Computed values

crystal; space group; case; method; remark; result
Mn2ZrP2; I4/mmm; (100) face, 7.6 Å thick layer; PBEsol+DMFT; -; "largest long-lived d-shell local moment in the paramagnetic state 1.753 Bohr magnetons; maximum instantaneous local moment of a d shell 2.498 Bohr magnetons; quasiparticle mass renormalization 2.530"
perovskite NiLaO3; R-3c; silicon incorporated on the nickel sublattice, on 1 of 8 sublattice sites; PBEsol+DMFT; -; "largest long-lived d-shell local moment in the paramagnetic state 1.689 Bohr magnetons; maximum instantaneous local moment of a d shell 1.792 Bohr magnetons"
MnBaCO3F2; P6_3/m; -; PBEsol+DMFT; -; "largest long-lived d-shell local moment in the paramagnetic state 4.879 Bohr magnetons; maximum instantaneous local moment of a d shell 4.891 Bohr magnetons"
HfZrMoIr; F-43m; -; PBEsol+DMFT; -; "largest long-lived d-shell local moment in the paramagnetic state 0.203 Bohr magnetons; maximum instantaneous local moment of a d shell 1.689 Bohr magnetons; quasiparticle mass renormalization 1.095"
L12 FePt3; Pm-3m; Sc substituting for Pt, 4.17% Sc; PBEsol+DMFT; not the ground state; "largest long-lived d-shell local moment in the paramagnetic state 2.887 Bohr magnetons; maximum instantaneous local moment of a d shell 3.029 Bohr magnetons"
In3CoSc3Ge2; P-62m; -; PBEsol+DMFT; -; "largest long-lived d-shell local moment in the paramagnetic state 0.121 Bohr magnetons; maximum instantaneous local moment of a d shell 1.391 Bohr magnetons; quasiparticle mass renormalization 1.079"
1T-VS2; -; gallium incorporated on the vanadium sublattice, on 1 of 9 sublattice sites; PBEsol+DMFT; -; "largest long-lived d-shell local moment in the paramagnetic state 0.446 Bohr magnetons; maximum instantaneous local moment of a d shell 1.849 Bohr magnetons"
D019 Fe3Ge; P63/mmc; Ni substituting for Fe, 8.33% Ni; PBEsol+DMFT; -; "largest long-lived d-shell local moment in the paramagnetic state 1.711 Bohr magnetons; maximum instantaneous local moment of a d shell 2.295 Bohr magnetons"
zinc-blende InSb; -; niobium incorporated on the indium sublattice, on 1 of 16 sublattice sites; PBEsol+DMFT; -; "largest long-lived d-shell local moment in the paramagnetic state 1.899 Bohr magnetons; maximum instantaneous local moment of a d shell 2.390 Bohr magnetons"
Co5Cr; C2/m; (100) face, 3.7 Å thick layer; PBEsol+DMFT; -; "largest long-lived d-shell local moment in the paramagnetic state 0.859 Bohr magnetons; maximum instantaneous local moment of a d shell 2.339 Bohr magnetons; quasiparticle mass renormalization 2.361"
V2WNbS8; Imm2; chlorine incorporated on the sulfur sublattice (site 2 of 4), on 1 of 16 sublattice sites; PBEsol+DMFT; -; "largest long-lived d-shell local moment in the paramagnetic state 0.527 Bohr magnetons; maximum instantaneous local moment of a d shell 1.861 Bohr magnetons"
Bi4Pt4Ti3; I-42m; -; PBEsol+DMFT; -; "largest long-lived d-shell local moment in the paramagnetic state 0.012 Bohr magnetons; maximum instantaneous local moment of a d shell 1.601 Bohr magnetons"